First-principles data

With r2SCAN+rVV10, we obtain for substitutional Mn_Ti at the coincidence-site interface of C54-structure TiSi2(001) with a graphene bilayer (0.59 nm² of interface per solute atom, supercell of 1:4 surface unit cells, rotated 0.1°, graphene strain -2.8% and -3.4%, cell setting with a shortest and c longest) (remark: not checked against measurements; an idealized interface, with no sites tried inside the graphene; the fracture surfaces are metastable) a free surface segregation energy, bulk TiSi2 substitutional site → TiSi2 fracture surface (negative when surface-bound) of -1.03 eV.